First-principles data

LDA run on Ta2WOs (Fm-3m) finished: electronic DOS in a window of about ±0.2 eV centered on the Fermi energy = 0.269 states/eV per atom, average electron speed at the Fermi level = 5.243 10⁵ m/s
r2SCAN+rVV10 run on Ba3Hf3Al2C2 (P-4m2) finished: electronic DOS in a window of about ±0.2 eV centered on the Fermi energy = 0.469 states/eV per atom
PBEsol run on Hf2Ti2VN5 (I4/mmm), under 16 GPa finished: electronic DOS in a window of about ±0.2 eV centered on the Fermi energy = 0.448 states/eV per atom
vdW-DF-cx run on PbCaRuO4 (I4mm) finished: electronic DOS in a window of about ±0.2 eV centered on the Fermi energy = 0.466 states/eV per atom